DFT results

We ran MACE-MPA-0 (machine-learned potential) on orthorhombic Al1 La1 O3 (space group Imma, No. 74) and found that its energy relative to the I4/mcm structure is -0.90 meV/atom.
We ran MS2 on hexagonal Se1 Tl1 (space group P6_3/mmc, No. 194) (initial structure: wurtzite) (remark: doubtful: it includes the strain energy of another functional's geometry) and found that its energy relative to the I4/mcm structure is 105.8 meV/atom.